Computed values

1. cubic ZrPtSi (F-43m), (110)-oriented surface, 6.5 Å thick film: rSCAN (remark: doubtful: it includes the strain energy of another functional's geometry) γ_surf 2.13 J/m^2
2. tetragonal Cs2PdBr4 (P4/mmm), S replacing Br (SBr), 1/16 substitution: DFT-PBEsol lattice parameter a 7.632 angstrom, lattice constant c 4.866 angstrom, mean nearest-neighbor distance dNN of the dopant site 2.187 angstrom, relative change in volume per atom -0.690 %
3. hexagonal Mn3Fe3Sb2P (P-6): DFT-r2SCAN magnetization M 1.68 μB/atom
4. cubic ZrCo2 (Fd-3m), neutral Co-on-Zr antisite (CoZr), cobalt-rich, 24 atoms/cell: TPSS (remark: doubtful: it includes the strain energy of another functional's geometry) ΔEf -0.04 eV